According to MEAM (force field), 6H-SiC (P63mc) has a ΔE relative to R3m of -0.21 meV per atom.